Calculations on InBi2FeO6 (space group #146) with PET-OMat-S (machine-learned potential) yield a bulk modulus K of 99 GPa.

Calculations on Au (space group #225) with r²SCAN yield a bulk modulus K of 154 GPa. In experiments on Au (Fm-3m), the bulk modulus is 167 GPa (fcc, 298 K).

Calculations on Cu3Br2I (space group #139) with GFN1-xTB (tight binding) yield a bulk modulus K of 69 GPa.

Calculations on simple cubic Sb (Pm-3m starting model) with PBE+D3(BJ) yield a bulk modulus K of 64 GPa. Experiment gives Sb (R-3m) a bulk modulus of 38.3 GPa (measurement temperature between 1 and 300 K).

With GGA-PBE, we obtain for Si (space group Ia-3) a bulk modulus K of 83 GPa. In the lab, Si (Ia-3) shows a bulk modulus of 117 GPa (Si-III (bc8), pressure derivative fixed at 5, compression).

With GGA-PBE, we obtain for WAs (space group I41md) a bulk modulus K of 201 GPa.

Calculations on B2 MgAg (space group #221) with GGA-PBE yield a bulk modulus K of 64 GPa. In the lab, it shows a bulk modulus of 66.2 GPa (beta', single crystal, 250 K, from single-crystal elastic constants).

Calculations on ordered InSb0.25P0.75 (space group #215) with r²SCAN+D3(BJ)-ATM yield a bulk modulus K of 62 GPa.

Calculations on NbWAl10 (space group #149) with MACE-MPA-0 (machine-learned potential) yield a bulk modulus K of 143 GPa.

Calculations on ordered Sn0.5Si0.5C (space group #156) with SevenNet-l3i5 (machine-learned potential) yield a bulk modulus K of 177 GPa.

Calculations on ordered Al0.75In0.25 (space group #221) with GGA-PBE yield a bulk modulus K of 60 GPa.

With GGA-PBE, we obtain for AlSb (space group #63) a bulk modulus K of 43 GPa. As measured, AlSb (zincblende, F-43m) has a bulk modulus of 58 GPa.

With PET-OMat-S (machine-learned potential), we obtain for TiNbSi2 (space group #25) a bulk modulus K of 144 GPa.

Calculations on ordered Hg0.5Zn0.5Se (space group #156) with PET-OMat-S (machine-learned potential) yield a bulk modulus K of 47 GPa.

Calculations on ordered Sc0.5Al0.5N (space group #166) (fixed InAlN2 cell) with GGA-PBEsol yield a bulk modulus K of 175 GPa.

Calculations on cubic Ag2O with GGA-PBE yield a bulk modulus K of 74 GPa.